vdW-DF3-opt2 predicts that Cd2Zn4S3Te3 [P3m1] has a calculated ε(lowest unoccupied) − ε(highest occupied) of 0.000 eV. r²SCAN gives Sc6CuTe2 [P-62m] a D(E) averaged from about 0.4 eV below to about 0.4 eV above E_F of 1.010 states/eV per atom. r²SCAN gives CaBi2O4 [C2/m] a mean atomic volume of 17.3 A^3/atom. r²SCAN+SOC predicts that a (110)-oriented InCu₂Mg surface [Fm-3m] (4.4 Å thick) (remark: doubtful) has a workfunction of 4.02 eV. HSE06 predicts that a (110)-oriented Pt₃RuY₄ surface [P4/mmm] (7.3 Å thick) has a workfunction of 3.47 eV. r²SCAN gives ordered Zr₀.₆Ti₀.₄N [C2/m] a lattice parameter along the a axis of 5.470 Å, a lattice parameter b of 15.75 Å and a c-axis length of 3.146 Å. r²SCAN gives ordered Zr₄PtIn₀.₅Ga₂.₅ [I4/mmm] (remark: doubtful: the cells may differ in a second way, such as a distortion that only some of them made, so their differences needn't come from the stated change) a D(E) averaged from about 0.4 eV below to about 0.4 eV above E_F of 0.630 states/eV per atom and an alloy formation enthalpy from the P4/mmm parent compounds Zr₄PtIn₃ and Zr₄PtGa₃ of 6.040 meV per atom. BEEF-vdW gives Ni substituting for Cu in Al₄CuPd₃La₂ [P-4m2] (substituted fraction x = 1/4) a D(E) averaged from about 0.4 eV below to about 0.4 eV above E_F of 0.733 states/eV per atom. r²SCAN+SOC gives Al substituting for Ru in RuB2 [Pmmn] (1 in 8) a D(E) averaged from about 0.4 eV below to about 0.4 eV above E_F of 0.253 states/eV per atom. PBEsol predicts that a (11-20)-oriented AlMgB₄ surface [P6/mmm] (9.1 Å thick) has a γ_surf of 2.69 J/m2. PBEsol predicts that BaAgCuSeS [C2/m] (remark: doubtful) has an electron effective mass of 0.47 mₑ. r²SCAN+D3(BJ) predicts that a 2D sheet of Sn₂MgO₃ [Pmm2] (1-layer-thick film) (remark: doubtful) has an ionisation energy of 4.49 eV. optPBE-vdW predicts that Cr₅W [C2/m] has a D(E) averaged from about 0.2 eV below to about 0.2 eV above E_F of 0.709 states/eV per atom. r²SCAN gives Re₄Hf₉O₃ [P6₃/mmc] a D(E) averaged from about 0.4 eV below to about 0.4 eV above E_F of 0.564 states/eV per atom. PBEsol gives a neutral vacant S site (next to 3 Cr) in Cr₃TaS₈ [R-3m] (24 atoms/cell) a D(E) averaged from about 0.4 eV below to about 0.4 eV above E_F of 0.467 states/eV per atom, an electron spin polarization in an energy window around E_F of 46.43 %, a net spin magnetic moment per cell of 15.47 μB and a highest spin magnetic moment among all atomic sites of 2.423 μB. r²SCAN-L gives a neutral Cu vacancy in LaCuAuGe2 [I-4m2] (25-atom cell, from the pure elements) (remark: doubtful: it includes the strain energy of another functional's geometry) an E_f of 0.42 eV. mBEEF gives a (001)-oriented V₂NiO₆ surface [C2/c] (10.6 Å thick) an electron affinity of 6.54 eV. PBEsol gives a 2D sheet of ordered In₀.₂₅Ga₀.₇₅Se₀.₇₅S₀.₂₅ an ionisation energy of 5.94 eV. rMS-RPBEl predicts that Pd₃Sb₂ [Ibam] has a D(E) averaged from about 0.2 eV below to about 0.2 eV above E_F of 0.395 states/eV per atom. BEEF-vdW predicts that the (110) surface of Ag3Zn2F8 [C2/m] (11.1 Å film) has an ionisation energy of 7.41 eV. N12 predicts that Ba2SrCd6N6 [P-31m] has a mean atomic volume of 17.3 A^3/atom. r²SCAN+SOC predicts that a neutral vacant Zr site (next to 1 Bi and 11 Zr) in BiZr₈ [I4/mmm] (27-atom simulation cell, Zr-rich chemical potentials) (remark: doubtful: it includes the strain energy of another functional's geometry) has an E_f of 2.33 eV. PBEsol gives Sn₂Pd₂Y [P4/nmm] a frequency of the lowest Γ-point optical mode (negative values denote imaginary frequencies) of 34.20 cm-1. PBEsol predicts that Lu substituting for Hf (site 2 of 2) in ordered Sr₀.₇₅Ca₀.₂₅HfO₃ [Pm] (substituted fraction x = 1/8) has a substitutional energy of 3.04 eV. PBEsol+SOC predicts that NiUBa₂O₆ [Fm-3m] (remark: doubtful) has a highest spin magnetic moment among all atomic sites of 0.008 μB. HISS gives a (010)-oriented SnAu₂BaS₄ surface [I222] (11.5 Å thick) (remark: doubtful: it includes the strain energy of another functional's geometry) a γ_surf of 0.10 J/m2. PBEsol predicts that the (100) surface of Ru2Rh3Pt4 [C2/m] (10.9 Å film) has a γ_surf of 3.12 J/m2. HISS gives a (101)-oriented AlZr₄As surface [P4/mcc] (8.4 Å thick) a workfunction of 3.51 eV. HSE06 predicts that a neutral H interstitial defect in InLi₂RbCl₆ [R-3] (30-atom simulation cell, with respect to the elemental phases) has an E_f of 1.90 eV. r²SCAN predicts that Ag8Cu [C2/m] has a mean atomic volume of 16.7 A^3/atom. r²SCAN gives ordered YAuSi₀.₇₅Ge₀.₂₅ [Cm] a modulus of rigidity (Hill average) of 48.66 GPa, a modulus of elasticity (Hill average) of 125.7 GPa, an alloy formation enthalpy from the P63mc parent compounds YAuSi and YAuGe of 4.760 meV per atom, a VRH Poisson's ratio of 0.291, a longitudinal sound speed in the polycrystalline material of 4.358 km s⁻¹ and an isotropic aggregate V_S of 2.365 km s⁻¹. PBEsol gives a neutral vacant Pt site in Cu₉AuPt₂ [P4/mmm] (48 atoms/cell) a D(E) averaged from about 0.4 eV below to about 0.4 eV above E_F of 0.341 states/eV per atom.